DFT results

[HSE06 (relaxed in HSE06)] F interstitial in amorphous In-Ga-O (In:Ga = 2:1), at a site where it rests at charge -1 as a fluoride ion, with F bonded to Ga at 2.04 Å, In at 2.41 Å, In at 2.49 Å, Fermi level at the conduction band minimum, against ½F2 (remark: a learned potential made the glass; not checked against measurements; one site in one model): formation energy (charge -1) = -2.89 eV
[optB88-vdW//rev-vdW-DF2] SiI2CH3 adsorbed on Si-terminated tetragonal MoSi2(112) (remark: the same calculation in rev-vdW-DF2 missed its lab check): formation energy (against CH4(g), SiH4(g), HI(g) and H2(g)) = -2.74 eV
[rev-vdW-DF2] Zn(Me-amd) adsorbed on Ir(111), Me-amd: N,N'-dimethylacetamidinate (remark: this method missed its lab check; some starts fell apart, so it may be short-lived): formation energy (against Zn(s), CH4(g), NH3(g) and H2(g)) = 2.37 eV
[HSE] nitrogen substituting for oxygen in amorphous indium gallium zinc oxide (In:Ga:Zn = 3:1:1), at an O site originally bonded to Ga at 2.00 Å, In at 2.19 Å, In at 2.32 Å, In at 2.34 Å, Fermi level at the conduction band minimum, against ½N2 and ½O2 (remark: a learned potential made the glass; not checked against measurements, and a related check on crystals missed; one site in one model): formation energy (charge +1) = 5.70 eV, formation energy (charge -1) = 4.14 eV
[RPBE//rev-vdW-DF2] Mo(HF)N adsorbed on Mo/N-terminated β-Mo2N(001) (remark: the same calculation in rev-vdW-DF2 missed its lab check; some starts fell apart, so it may be short-lived): formation energy (against Mo(s), HF(g), NH3(g) and H2(g)) = 1.32 eV
[RPBE//rev-vdW-DF2] Ru(CH3C(O)CC(CH3)O)(acac)2 adsorbed on Al-terminated RuAl(100), acac: acetylacetonate (remark: the same calculation in rev-vdW-DF2 missed its lab check; close to its periodic image, so may depend on the cell's size): formation energy (against Ru(s), CH4(g), H2O(g) and H2(g)) = 17.52 eV
[r²SCAN+rVV10//rev-vdW-DF2] adsorbed CH3C(O)CHC(CH2)O on Rh(211) (remark: the same calculation in rev-vdW-DF2 missed its lab check; the slab's lower magnetic state isn't used): formation energy (against CH4(g), H2O(g) and H2(g)) = 4.30 eV
[r²SCAN] interstitial H near the Si(001)/HfO2 interface, 0.3 Å into the Si from interface 1, the upper (001) face of Si against HfO2, bonded to 1 O at charge +1, bonded to 2 Hf at charge -1, Fermi level at the VBM of Si, against H2 molecules (remark: one site in one model; a lower state of another sort isn't counted; not checked against measurements): formation energy (charge 0) = 1.80 eV
[HISS] interstitial H near the interface of Si3N4 on Si(001), 0.5 Å into the Si from interface 1, bonded to 1 N at charge +1, bonded to 1 Si at charge -1, Fermi level at the VBM of Si, against H2 molecules (remark: one site in one model; the H stays a proton, with its electrons on the stack's own atoms; not checked against measurements): formation energy (charge 0) = 0.74 eV
[DD-PBE0] single H2O inserted as an intact molecule or an OH pair into an a-InGaZnO4 model cooled at 270 K/ps, at a site beside a void where it rests at charge 0 as two hydroxyls, with O bonded to Ga at 1.99 Å, Zn at 2.02 Å, Zn at 2.03 Å, and O bonded to Ga at 2.03 Å, In at 2.26 Å, In at 2.46 Å, Fermi level at the conduction band minimum, against water vapour (remark: a learned potential made the glass; not checked against measurements, and a related check on crystals missed; without dispersion; one site in one model): formation energy (charge 0) = -1.39 eV
[r²SCAN+rVV10//rev-vdW-DF2] adsorbed CH3CO on W(110) (remark: the same calculation in rev-vdW-DF2 missed its lab check): formation energy (against CH4(g), H2O(g) and H2(g)) = 0.41 eV
[rev-vdW-DF2] adsorbed SiCl(CH3)2 on Ni(111) (remark: this method missed its lab check): formation energy (against CH4(g), SiH4(g), HCl(g) and H2(g)) = -1.73 eV
[HSE] interstitial H near the interface of SiO2 on Si(001) under 1.5% biaxial tension, 5.5 Å into the amorphous SiO2 from interface 1, bonded to 1 O at charge +1, bonded to 1 Si at charge -1, Fermi level at the VBM of Si, against H2 molecules (remark: one site in one model; not checked against measurements): formation energy (charge +1) = 0.91 eV, formation energy (charge 0) = 2.47 eV, formation energy (charge -1) = 2.51 eV
[r²SCAN+rVV10//rev-vdW-DF2] SiBrCl bound to the Si-terminated (210) face of TiSi (unit cell with b < c < a) (remark: the same calculation in rev-vdW-DF2 missed its lab check): formation energy (against HCl(g), SiH4(g), HBr(g) and H2(g)) = -2.66 eV
[r²SCAN] O interstitial in amorphous In-Zn-O (In:Zn = 5:1), at a site where it rests at charge 0 as a peroxide ion, with O bonded to In at 2.12 Å, In at 2.19 Å, and O bonded to In at 2.18 Å, In at 2.42 Å, Fermi level at the conduction band minimum, against ½O2 (remark: a learned potential made the glass; not checked against measurements, and a related check on crystals missed; one site in one model): formation energy (charge 0) = 0.61 eV, formation energy (charge -2) = 0.21 eV
[RPBE//rev-vdW-DF2] CHCCH adspecies on the Si-terminated (011) surface of IrSi (cell axes b < a < c) (remark: the same calculation in rev-vdW-DF2 missed its lab check): formation energy (against CH4(g) and H2(g)) = 5.11 eV
[optB88-vdW//rev-vdW-DF2] CH3O on Al-terminated γ-TiAl(110) (remark: the same calculation in rev-vdW-DF2 missed its lab check): formation energy (against CH4(g), H2O(g) and H2(g)) = -0.35 eV
[HISS] N_O in amorphous In-Zn oxide (In:Zn = 1:3), at an O site originally bonded to Zn at 1.95 Å, Zn at 1.99 Å, Zn at 2.04 Å, In at 2.08 Å, Fermi level at the conduction band minimum, against ½N2 and ½O2 (remark: a learned potential made the glass; not checked against measurements, and a related check on crystals missed; a single hole may be bound too weakly; one site in one model; may include the glass's own relaxation): formation energy (charge 0) = 4.95 eV
[r²SCAN+rVV10//rev-vdW-DF2] CNH adsorbed on RhAl(110) exposing both Al and Rh atoms (remark: the same calculation in rev-vdW-DF2 missed its lab check): formation energy (against CH4(g), NH3(g) and H2(g)) = 2.05 eV
[optB88-vdW//rev-vdW-DF2] NiAl(110) slab with Al/Ni termination carrying adsorbed Al(N(CH3)2)2 (remark: the same calculation in rev-vdW-DF2 missed its lab check): formation energy (against Al(s), CH4(g), NH3(g) and H2(g)) = 1.02 eV
[r²SCAN+rVV10//rev-vdW-DF2] Mo(110) with adsorbed cyclo-CCHCHCHCH (remark: the same calculation in rev-vdW-DF2 missed its lab check): formation energy (against CH4(g) and H2(g)) = 4.43 eV
[r²SCAN+rVV10//rev-vdW-DF2] SiClOC(CH3)(CHC(CH3)(O))/CoSi(100) (Co/Si termination) (remark: the same calculation in rev-vdW-DF2 missed its lab check; the slab's lower magnetic state isn't used): formation energy (against CH4(g), H2O(g), SiH4(g), HCl(g) and H2(g)) = 2.12 eV
[r²SCAN] N_O in amorphous In-Zn oxide (In:Zn = 2:1), at an O site originally bonded to In at 2.07 Å, In at 2.15 Å, In at 2.23 Å, In at 2.52 Å, Fermi level at the conduction band minimum, against ½N2 and ½O2 (remark: a learned potential made the glass; not checked against measurements, and a related check on crystals missed; a single hole may be bound too weakly; one site in one model): formation energy (charge 0) = 4.59 eV
[HSE06 (relaxed in HSE06)] interstitial O2 in amorphous In-Ga-O (In:Ga = 1:2), at a site beside a void where it rests at charge 0 as a triplet O2 molecule, with O bonded to no metal, and O bonded to no metal, Fermi level at the conduction band minimum, against O2 gas (remark: a learned potential made the glass; not checked against measurements, and a related check on crystals missed; without dispersion; one site in one model): formation energy (charge 0) = 1.92 eV, formation energy (charge -1) = 0.42 eV, formation energy (charge -2) = -0.24 eV